Computed values

We ran DFT-r2SCAN on Nb<sub>3</sub>AsSe<sub>3</sub> (P6<sub>3</sub>/m, hexagonal) and found that its number of 4d electrons per niobium atom in filled states is 4.3, its centroid of the occupied Nb 4d PDOS (E<sub>F</sub> = 0) is -2.76 eV, its number of 4s electrons per arsenic atom in filled states is 1.5, its centroid of the occupied As 4s PDOS (E<sub>F</sub> = 0) is -11.72 eV, its number of 4p electrons per arsenic atom in filled states is 3.6 and its centroid of the occupied As 4p PDOS (E<sub>F</sub> = 0) is -3.75 eV.